First-principles data

| compound | space group | system | method | surface energy γ [J/m2] |
|---|---|---|---|---|
| VRu3 | P63/mmc, hexagonal | (10-10) surface, 9.3 Å film | r2SCAN+SOC | 2.5 |